First-principles data

4H-SiC (P6_3mc), P–O complex (P_Si–O_C), 4H structure, net charge +1, Cs-symmetric geometry by HSE06 at r²SCAN's lattice → ⟨d(O–Si)⟩ over 3 Si neighbors of the defect O 1.806 angstrom, ⟨d(P–C)⟩ over 3 C neighbors of the defect P 1.846 angstrom